Simulation summary

| Compound | Case | Functional | Remark | Binding energy E_b of the fluorine 1s level with respect to the vacuum level of the surface without adsorbates (calibrated to one measured line) [eV] |
|---|---|---|---|---|
| fluorinated monoclinic HfO2(-111), with 18.3 F per nm² | surface F atom (bonded to 2 Hf; 0.3 Å below the adsorbate-free surface's top heavy atom; one of 2 alike) beside intact adsorbed Hf(NEtMe)4, coverage 0.76 per nm² | HSE06 ΔSCF on r2SCAN+rVV10 geometries | its lab check passed, but had no case like this; the surface is metastable, as it has a lower form; a bond of the surface opens | 692.35 |